Computed values

trigonal Zr2TiVS8 (P-3m1) | r2SCAN+D3(BJ) | a-axis length: 3.520 Å | cell parameter along the c axis: 22.89 Å